First-principles data

transition-state theory on ωB97M-V//r²SCAN+rVV10 with a CCSD(T) cluster correction gives the reaction O-H* + O-ZrCl3* → (O)2ZrCl2* + HCl (later ligand exchange; following O-H* + ZrCl4 → O-ZrCl3* + HCl; the grafted Zr is bonded to one O and one OH of the surface) on hydroxylated (101) surface of α-cristobalite SiO₂, 4.9 OH nm⁻², all single silanols (periodic surface cell, 1.63 nm²) (remark: r2SCAN+rVV10 missed its lab check on barriers) a log10(k/s⁻¹) at 100 °C of 4.6, a log10(k/s⁻¹) at 200 °C of 6.4, a log10(k/s⁻¹) at 300 °C of 7.5 and a log10(k/s⁻¹) at 400 °C of 8.3.